Computed values

rev-vdW-DF2 gives H* on I-precovered, Al/Sc-terminated Al₃Sc(111) (5.2 I/nm²) (periodic surface cell of 1.16 square nanometres) a nearest-neighbour H_ads–Al_surf distance of 1.88 angstrom and a nearest-neighbour H_ads–Sc_surf distance of 2.02 angstrom.